First-principles data

## orthorhombic TiSi2 (space group Fddd, #70), random distribution of Ta on the Ti sublattice, 2.9 per 100 lattice sites, or 9% of the Ti sites
r2SCAN on PBEsol geometries results
g(E_F), electronic density of states per atom at the Fermi level: 0.32 states/(eV atom)

## SiBrI3* → SiI3* + Br* on the Si-terminated (10-11) surface of hexagonal MoSi2
harmonic transition-state theory on optB88-vdW//rev-vdW-DF2 results
remark: the same calculation in rev-vdW-DF2 missed its lab check on barriers; the surface itself rearranges; an adsorbate has partly split
base-10 logarithm of the per-site reverse rate constant in s⁻¹ at 300 °C and unit coverages: -5.7

## Al vacancy near the interface of SiO2 on polar Al0.25Ga0.75N surfaces, 0.6 Å into the Al0.25Ga0.75N from interface 1, the metal face, (0001), of Al0.25Ga0.75N against SiO2, at a site bonded to 3 N + 1 O
HISS results
remark: one site in one model; a metastable level in HSE06; includes a wider rearrangement of the stack; the same calculation in HSE06 missed its lab check
defect transition level (+2/+1) above E_V of Al0.25Ga0.75N: 2.13 eV

## amorphous multicomponent oxide with In, Ga and Zn cations in a mole ratio of 1:1:2, O atom (neighbours Zn at 1.86 Å (which has 4 O), Zn at 1.99 Å (4 O), Zn at 2.01 Å (4 O), Zn at 2.18 Å (5 O)), defect-free, quenched sample 6, 1 eV broadening, energy scale calibrated to ZnO's measured peak
r2SCAN with a full core hole results
remark: such values missed their lab check; a learned potential made the glass
X-ray absorption onset E_onset at the O K edge (0.25 Mb criterion): 531.92 eV
O K-edge XAS intensity-weighted average energy (IWAE, 528–548 eV): 538.76 eV
O K-edge XAS peak position (1st of 3 peaks): 534.1 eV
position of the 2nd of 3 oxygen K-edge absorption peaks: 540.3 eV
energy position of peak 3 of 3 in the O K-edge absorption spectrum: 545.5 eV

## orthorhombic SrBi2Ta2O9 (space group Cmc2_1, #36), N interstitial, with the pure elements as reservoirs
HSE06 results
remark: a lower state may be missing; an unsure finite-size correction; not checked against measurements
defect formation energy at the valence band maximum (q = +5): -6.36 eV

## Zr single atom + V_S(top) in free-standing GaS monolayer
rev-vdW-DF2 on r2SCAN+rVV10 geometries results
remark: not checked against measurements; may not be converged; leaving the opening costs more; a lower state that displaces an atom of the sheet isn't counted
penetration barrier through the sheet from the most stable site: 1.23 eV

## clean Ru(0001), Cl atom (bonded to 3 Ru of the surface) of the adsorbed product of the step SiCl4 → SiCl3* + Cl*, coverage 0.99 per nm²
PBEsol ΔSCF on r2SCAN+rVV10 geometries results
remark: not checked against measurements; the product may have lower forms
Cl 2p3/2 BE shift (after adding the work function of the surface without adsorbates, reference: Cl attached to Si in SiCl4 vapor): -2.54 eV

## decomposition of surface-bound CHCHCCHCO to surface-bound CHCHCCHC and oxygen adatom on Ir(100)
harmonic transition-state theory on r2SCAN+rVV10//rev-vdW-DF2 results
remark: the same calculation in rev-vdW-DF2 missed its lab check on barriers
log10 of the forward rate constant in s⁻¹ at 200 °C: 1.0
log10 of the forward rate constant in s⁻¹ at 300 °C: 2.9
log10 of the forward rate constant in s⁻¹ at 400 °C: 4.3
base-10 logarithm of the per-site reverse rate constant in s⁻¹ at 300 °C and unit coverages: 4.2

## wurtzite GaN (space group P63mc), P on N's site next to interstitial Be, charge +2, atom: Ga with 3 N at 1.89 to 2.03 Å, 1 P at 2.20 Å and 1 Be at 2.59 Å, 2.2 Å from the defect
HSE06 ΔSCF on r2SCAN geometries results
remark: such values missed their lab check, which had only other elements
ΔBE(Ga 2p) vs. defect-free bulk: 0.87 eV

## cubic Cu (space group Fm-3m, #225), cleavage along a (100) plane doped with Ni at Cu sites, 3.92 Ni per nm² or 1 per 4 primitive cells of the plane, neutral cell, cut between atomic planes 1.79 Å apart
RPBE on rescaled r2SCAN geometries results
remark: the same calculation in r2SCAN missed its lab check
change in relaxed ideal work of fracture per Ni atom (energy at the new surface minus that in the bulk, negative if embrittling): 0.35 eV
relative change in relaxed work of separation with respect to the pure crystal: 8.3 %

## cubic Au (space group Fm-3m, #225), substitutional Zn solute on the Au site at a coherent (111) twin boundary, relative to its site in the bulk
PBEsol on rescaled r2SCAN geometries (VASP) results
remark: not checked against measurements
E_site at d = 0.0 Å from the fault center (hexagonal layer): -0.015 eV
segregation energy in a cubic-stacked layer 2.4 Å from the fault centre: -0.010 eV

## Zn-doped SrZrO3 perovskite (1 Zn replacing Sr per 8 f.u.), stress-free, space group Pm, pseudocubic axes a ≤ b ≤ c, single domain at 0 K and fixed strain
r2SCAN+rVV10 with PBEsol's Born charges and ε∞ results
remark: not checked against measurements; the cell is polar, so this may be a frozen ferroelectric's response
effective dielectric constant along the a axis over a ±1 MV/cm field range: 30.8
dielectric polarisation induced along a by a 1 MV cm⁻¹ field in the lower-permittivity sense: 2.63 μC/cm²
a-axis stored energy density U at 1 MV/cm for the stiffer polarity: 1.30 J/cm³
polarization change ΔP along a under 1 MV/cm applied in the dielectrically softer sense: 2.64 μC/cm²
energy storage density (ESD) at 1 MV/cm in the softer of the ±a directions: 1.33 J/cm³

## amorphous Si2N2O terminated with 1.7 NH2, 3.4 OH and 3.4 NH per nm², F atom (bonded to Hf; one of 2 alike) of intact adsorbed HfF4, coverage 0.85 per nm²
r2SCAN ΔSCF on r2SCAN+rVV10 geometries results
remark: not checked against measurements; one small patch, and a learned potential made the glass; the surface is metastable, as it has a lower form
E_B(F 1s) − E_B(F 1s, F bonded to Hf in HfF4 gas): -3.09 eV
initial-state contribution to the F 1s core-level shift relative to F bonded to Hf in gas-phase HfF4: -2.04 eV
final-state relaxation contribution to the F 1s chemical shift from fluorine bonded to hafnium in the free HfF4 molecule: -1.05 eV

## diamond-cubic Ge, As-vacancy complex, net spin 0 μB at charge -1 and 1 μB at charge -2
DD-r2SCAN results
remark: the spin is unsure; depends on the cell's size; such values missed their lab check
E_em for electron capture at q = -1 (vertical, if radiative): 0.31 eV
vertical defect-to-conduction-band transition energy, initial charge -2: 0.37 eV
photon energy of vertical emission on hole capture at charge -2, if radiative: 0.34 eV
vertical absorption energy for exciting a valence band electron to the defect at charge -1: 0.40 eV

## aqueous Si(OH)2F-OSi(OH)3 + H3PO4 reaction (Si–O cleavage, SiO2 cluster model), 1 further explicit water, etchant at 1 mol/L, associative path
PBE0-D3(BJ)/SMD//B3LYP-D4 results
remark: this method missed its lab check; in ωB97M-V/SMD it lies below a neighboring minimum, so is no barrier from that side
Gibbs energy of activation Δ‡G for TS1 measured from the isolated reactants (formation of the Si-O bond, 25 °C): 15.4 kJ mol⁻¹

## diffusion of the pair of substitutional Sn and a vacancy on Al sites along the (211) twin boundary in θ-CuAl2
RPBE results
remark: not checked against measurements
segregation energy of the defect from the CuAl2 lattice interior (negative = trapped at the boundary): -0.67 eV

## gas-phase protolysis TaH3Cp2 + PH3 → TaH3(PH2)Cp + CpH
PBE0-D3(BJ)//ωB97X-D3(BJ) results
remark: the same calculation in ωB97M-V missed its lab check on activation energies
ΔH‡ (298 K, singlet path, vs. separated reactants): 206.4 kJ mol⁻¹

## In–O bond cleavage by F⁻ in the indium silicate cluster model In(OH)2(H2O)-OSi(OH)3 in aqueous solution, 3 further explicit waters, etchant at 1 mol/L, a path on which the metal first binds the new group
PBE0-D3(BJ)/SMD//B3LYP-D4 results
remark: this method missed its lab check; includes the metal's uptake of water; the metal may hold too few waters; forms with a further bridge, which can be much lower, were left out
relative Gibbs energy of the post-reaction complex (25 °C, separated reactants as zero): -12.0 kJ mol⁻¹

## oxygen vacancy (V_O) in the vicinity of the SiO2/Si(110) interface, 0.7 Å into the amorphous SiO2 from interface 1, at a site bonded to 2 Si
HSE06 results
remark: one site in one model
total spin moment in charge state 0: 0.00 μ_B
shortest Si–Si internuclear distance across the vacancy with defect charge q = 0: 2.53 Å

## gaseous Al(OH)(Me-amd)2, name: bis(N,N'-dimethylacetamidinato)(hydroxo)aluminium
G0W0@ωB97X-D3(BJ)//ωB97X-D3(BJ) results
remark: not checked against measurements
binding energy of occupied level 20 counted down from the HOMO, degenerate levels counted once: 22.9 eV
binding energy of occupied level 21 counted down from the HOMO, degenerate levels counted once: 23.7 eV
binding energy of occupied level 22 counted down from the HOMO, degenerate levels counted once: 26.4 eV
binding energy of occupied level 23 counted down from the HOMO, degenerate levels counted once: 28.6 eV
binding energy of occupied level 24 counted down from the HOMO, degenerate levels counted once: 29.1 eV

## In-Zn-O in the amorphous phase (In:Zn at. ratio 1:2), O atom (neighbours Zn at 1.94 Å (which has 4 O), In at 2.06 Å (5 O), In at 2.10 Å (6 O)), defect-free, quenched sample 2, 1 eV broadening, energy scale calibrated to ZnO's measured peak
r2SCAN with half a core hole results
remark: such values missed their lab check; a learned potential made the glass
X-ray absorption onset E_onset at the O K edge (0.25 Mb criterion): 531.38 eV
O K-edge XAS intensity-weighted average energy (IWAE, 528–548 eV): 538.40 eV
O K-edge XAS peak position (1st of 2 peaks): 533.1 eV
position of the 2nd of 2 oxygen K-edge absorption peaks: 538.6 eV

## missing C atom near the SiO2/4H-SiC(1-100) interface, 5.6 Å into the 4H-SiC from interface 2, at a site bonded to 4 Si
HISS results
remark: one site in one model; the same calculation in HSE06 missed its lab check
Fermi level above the 4H-SiC VBM at which charge states +2 and +1 have equal formation energy: 1.90 eV
Fermi level above the 4H-SiC VBM at which charge states +1 and 0 have equal formation energy: 2.07 eV
Fermi level above the 4H-SiC VBM at which charge states 0 and -1 have equal formation energy: 3.01 eV
Fermi level above the 4H-SiC VBM at which charge states -1 and -2 have equal formation energy: 3.21 eV

## Cu2O(111) (initially clean) + 9.7 HCl(ads) per nm², reaction HCl(g) → HCl(surface, split or whole), 1.24 nm² cell
HSE06//r2SCAN+rVV10 results
remark: not checked against measurements; a rebuilt layer, which a real surface needn't reach
integral reaction energy at this coverage, averaged from zero coverage: -1.39 eV
mean reaction energy between 7.3 nm⁻² and this coverage: -1.23 eV

## the reaction Al(CH3)3* → Al(CH3)2* + CH3* on Al/Ni-terminated NiAl(110) precovered with 2.4 dmap per nm², 1.64 nm² cell, dmap: 1-dimethylamino-2-propoxide
optB88-vdW//rev-vdW-DF2 results
remark: this method puts whole depositions too far uphill; the layer rearranges into a higher form than its reference, and a lower one may exist; the layer rearranges into a lower form than its reference; the layer has a lower arrangement that the search missed
reaction energy at infinite separation of the adsorbed species: -0.18 eV